PET-OMat-S (machine-learned potential) run on monoclinic ordered Sc0.25Al0.25In0.5N in P2/m, 1 + 1 superlattice finished: shear modulus (Hill average) = 101.1 GPa, Young's modulus (Hill average) = 255.6 GPa
PET-OMAD-S (machine-learned potential) run on tetragonal ordered AgGa0.5Al0.5Se2 in I-4 finished: shear modulus (Hill average) = 14.09 GPa, Young's modulus (Hill average) = 39.11 GPa, elastic constant C11 = 73.87 GPa, elastic constant C12 = 53.89 GPa, elastic constant C13 = 50.18 GPa, elastic constant C33 = 67.21 GPa
SevenNet-l3i5 (machine-learned potential) run on WGeSi in I4mm finished: shear modulus (Hill average) = 94.17 GPa, Young's modulus (Hill average) = 246.6 GPa, elastic constant C11 = 300.8 GPa, elastic constant C12 = 235.0 GPa, elastic constant C13 = 94.46 GPa, elastic constant C33 = 494.8 GPa
PET-OMAD-S (machine-learned potential) run on triclinic ZrSnS3Te in P1, 1 + 1 superlattice finished: shear modulus (Hill average) = 6.31 GPa, Young's modulus (Hill average) = 15.90 GPa, highest zone-centre vibration of the computed cell = 359.1 cm⁻¹, Poisson's ratio (Hill average) = 0.261, longitudinal speed of sound in a polycrystal = 2.209 km/s, transverse speed of sound in a polycrystal = 1.257 km/s
PET-OMAD-S+D3(BJ) (machine-learned potential) run on Cd3ZnTeSSe2 in Pm, 1 + 1 superlattice finished: shear modulus (Hill average) = 15.82 GPa, Young's modulus (Hill average) = 43.46 GPa, highest zone-centre vibration of the computed cell = 300.1 cm⁻¹
EAM (force field) run on tetragonal NiAgCu2 in I4/mmm finished: shear modulus (Hill average) = 20.65 GPa, Young's modulus (Hill average) = 58.40 GPa, elastic constant C11 = 123.7 GPa, elastic constant C12 = 102.7 GPa, elastic constant C13 = 111.7 GPa, elastic constant C33 = 124.8 GPa
PET-MAD-S 1.6 (machine-learned potential) run on monoclinic ordered Ta0.5Nb0.5MoAs2 in Pm, 1 + 1 superlattice finished: shear modulus (Hill average) = 71.05 GPa, Young's modulus (Hill average) = 182.3 GPa, highest zone-centre vibration of the computed cell = 270.6 cm⁻¹
DFT-LDA run on cubic ordered Sn0.5Si0.5O2 in F-43m finished: shear modulus (Hill average) = 17.69 GPa, Young's modulus (Hill average) = 50.32 GPa, elastic constant C11 = 119.1 GPa, elastic constant C12 = 102.2 GPa, elastic constant C44 = 28.87 GPa, highest zone-centre vibration of the computed cell = 1085 cm⁻¹
SevenNet-l3i5 (machine-learned potential) run on rhombohedral TiCrCoNiSb2 in R3m, 1 + 1 superlattice finished: shear modulus (Hill average) = 43.83 GPa, Young's modulus (Hill average) = 117.1 GPa, elastic constant C11 = 176.3 GPa, elastic constant C12 = 89.17 GPa, elastic constant C13 = 91.62 GPa, elastic constant C33 = 173.4 GPa
PET-OMat-S (machine-learned potential) run on trigonal CoPtNi4Cu2 in P3m1, 1 + 1 superlattice finished: shear modulus (Hill average) = 73.10 GPa, Young's modulus (Hill average) = 194.3 GPa, elastic constant C11 = 317.4 GPa, elastic constant C12 = 146.5 GPa, elastic constant C13 = 116.8 GPa, elastic constant C33 = 308.0 GPa
MACE-MPA-0 (machine-learned potential) run on orthorhombic CoPtPdNi in Pmmm finished: shear modulus (Hill average) = 85.82 GPa, Young's modulus (Hill average) = 225.5 GPa, highest zone-centre vibration of the computed cell = 213.5 cm⁻¹
Stillinger-Weber (force field) run on trigonal ordered Cd0.5Zn0.25Hg0.25S0.5Se0.5 in P3m1, 3 + 3 superlattice finished: shear modulus (Hill average) = 32.82 GPa, Young's modulus (Hill average) = 83.88 GPa, Poisson's ratio (Hill average) = 0.278, longitudinal speed of sound in a polycrystal = 4.253 km/s, transverse speed of sound in a polycrystal = 2.359 km/s, elastic Debye temperature = 267.2 K
GGA-PBEsol run on hexagonal KGeSb in P63mc finished: shear modulus (Hill average) = 16.93 GPa, Young's modulus (Hill average) = 42.11 GPa, elastic constant C11 = 55.75 GPa, elastic constant C12 = 16.34 GPa, elastic constant C13 = 15.50 GPa, elastic constant C33 = 42.33 GPa
EAM (force field) run on tetragonal Ti4CoNiCu2 in P4mm, 1 + 1 superlattice finished: shear modulus (Hill average) = 35.75 GPa, Young's modulus (Hill average) = 97.20 GPa, highest zone-centre vibration of the computed cell = 289.1 cm⁻¹, Poisson's ratio (Hill average) = 0.360, longitudinal speed of sound in a polycrystal = 5.115 km/s, transverse speed of sound in a polycrystal = 2.395 km/s
EAM (force field) run on orthorhombic TaWMo4 in Cmmm, 1 + 1 superlattice finished: shear modulus (Hill average) = 117.0 GPa, Young's modulus (Hill average) = 305.6 GPa, Poisson's ratio (Hill average) = 0.306, longitudinal speed of sound in a polycrystal = 5.684 km/s, transverse speed of sound in a polycrystal = 3.008 km/s, elastic Debye temperature = 397.1 K
PET-OMAD-S (machine-learned potential) run on monoclinic ordered GaP0.5Sb0.25As0.25 in Pm, 2 + 2 superlattice finished: shear modulus (Hill average) = 37.17 GPa, Young's modulus (Hill average) = 93.93 GPa
DFT-LDA run on tetragonal TiSnO4 in P-421m, 2 + 2 superlattice finished: shear modulus (Hill average) = 102.7 GPa, Young's modulus (Hill average) = 266.4 GPa, Poisson's ratio (Hill average) = 0.297, longitudinal speed of sound in a polycrystal = 7.804 km/s, transverse speed of sound in a polycrystal = 4.192 km/s, elastic Debye temperature = 628.2 K
MACE-MPA-0+D3(BJ) (machine-learned potential) run on orthorhombic ordered K0.5Na0.5LiTe in Pmma, 1 + 1 superlattice finished: shear modulus (Hill average) = 11.51 GPa, Young's modulus (Hill average) = 30.21 GPa
PET-OMat-S (machine-learned potential) run on monoclinic Ag4CoCuSn2 in Pm, 1 + 1 superlattice finished: shear modulus (Hill average) = 19.12 GPa, Young's modulus (Hill average) = 53.22 GPa, highest zone-centre vibration of the computed cell = 200.8 cm⁻¹
MACE-MPA-0 (machine-learned potential) run on trigonal EuCd2SbAs in P-3m1, 2 + 2 superlattice finished: shear modulus (Hill average) = 16.69 GPa, Young's modulus (Hill average) = 44.60 GPa, elastic constant C11 = 77.56 GPa, elastic constant C12 = 37.55 GPa, elastic constant C13 = 28.74 GPa, elastic constant C33 = 65.92 GPa
MACE-MPA-0 (machine-learned potential) run on hexagonal MgCu2Si in P63/mmc finished: shear modulus (Hill average) = 16.02 GPa, Young's modulus (Hill average) = 45.41 GPa, elastic constant C11 = 127.3 GPa, elastic constant C12 = 75.55 GPa, elastic constant C13 = 38.79 GPa, elastic constant C33 = 283.0 GPa
PET-MAD-S 1.6 (machine-learned potential) run on trigonal ordered YNbN2Se0.5S0.5 in P3m1, 2 + 2 superlattice finished: shear modulus (Hill average) = 51.49 GPa, Young's modulus (Hill average) = 139.0 GPa
MACE-MPA-0+D3(BJ) (machine-learned potential) run on Zr2SO in P-6m2 finished: shear modulus (Hill average) = 27.03 GPa, Young's modulus (Hill average) = 75.97 GPa, elastic constant C11 = 198.2 GPa, elastic constant C12 = 78.75 GPa, elastic constant C13 = 92.00 GPa, elastic constant C33 = 312.5 GPa
PET-OMat-S+D3(BJ) (machine-learned potential) run on CdZn3Se2Te2 in P3m1 finished: shear modulus (Hill average) = 17.81 GPa, Young's modulus (Hill average) = 47.78 GPa, elastic constant C11 = 72.96 GPa, elastic constant C12 = 38.97 GPa, elastic constant C13 = 32.57 GPa, elastic constant C33 = 99.36 GPa